Q: What does HSE06 on r2SCAN+rVV10 geometries give for a polar o-phase (Pca21) ZrO2 (110) film with 8 layers of metal ions and vacuum on both sides (biaxially strained by +1.5%, bare surfaces, polar axis [001]) (remark: not checked against measurements)?
A: The surface energy (mean of both faces, relative to the equally strained crystal) is 1.5 J/m², the energy relative to the bulk monoclinic (P21/c) phase without strain is 520.0 meV per cation, the energy of the equally strained crystal that it was cut from relative to the bulk monoclinic (P21/c) phase without strain is 83.5 meV per cation and the magnitude of the difference between its faces' vacuum levels is 0.01 eV.

Task: estimate the ωB97M-V//ωB97X-D3(BJ) result for the gas-phase dissociative ionization e⁻ + PMe → P⁺ + CH3 + 2 e⁻ (remark: not checked against measurements).
Answer: thermochemical threshold energy at 0 K 13.04 eV

Task: estimate the rev-vdW-DF2 result for atomic B on the Si-terminated C54-TiSi2(111) surface (axes a < b < c, 1.5 B atoms/nm², most stable site) (remark: the clean surface is partly reconstructed).
Answer: height of B above the clean surface's top atoms 0.20 Å, distance from B to the nearest Si 1.95 Å, distance from B to the nearest Ti 2.25 Å and Bader charge of B -1.85 e

Q: What does LAK on r2SCAN geometries give for an In atom (bonded to 6 O at 2.06 to 2.58 Å) in amorphous In-Zn oxide (In:Zn = 5:1) (defect-free, quenched sample 1) (remark: such values missed their lab check, which had only other elements; a learned potential made the glass)?
A: The quadrupole coupling C_Q of ¹¹⁵In is -304 MHz.

Q: What does a collision-limit estimate on r2SCAN-D4//PBE0-D3(BJ) give for the gas-phase reaction Sr(hfac)2 → Sr(hfac) + hfac (hfac: hexafluoroacetylacetonato) (remark: not checked against measurements)?
A: The log10 of an upper bound on the high-pressure rate constant in s⁻¹ (200 °C) is -34.6, the log10 of an upper bound on the high-pressure rate constant in s⁻¹ (300 °C) is -24.9 and the log10 of an upper bound on the high-pressure rate constant in s⁻¹ (400 °C) is -18.0.

Task: estimate the optB88-vdW//rev-vdW-DF2 result for CHNH adsorbed on the Mo/N-terminated (001) surface of β-Mo2N (remark: the same calculation in rev-vdW-DF2 missed its lab check).
Answer: formation energy (against CH4(g), NH3(g) and H2(g)) 0.33 eV

Task: estimate the ωB97M-V/SMD//B3LYP-D4 result for the first intermediate in the aqueous cleavage of the Ge-O bond of Ge(OH)2F-OSiH3 (a cluster model of SiGe's oxide) by HCl (3 further explicit waters, etchant at 1 mol/L, its parts already together, associative path; at this point: adduct).
Answer: Ge-O Wiberg bond order (bond to the leaving group) 0.73, intrinsic atomic orbital charge on the central Ge 1.66 e, intrinsic atomic orbital charge on the leaving O -0.97 e and Ge-Cl Wiberg bond order (new bond) 0.56

Task: estimate the HSE06-D3(BJ) on r2SCAN+rVV10 geometries result for parallel two-layer InSe with the top layer sliding from BccB to CaaC over an AbbA bottom layer (at 4 GPa vertical pressure, sites listed from the bottom up, capitals for anions) (remark: not checked against measurements).
Answer: change in the electrostatic potential step (vacuum above minus below) 3.1 mV and switchable 2D polarization (half the magnitude of the change in the vertical dipole per area) 0.014 pC/m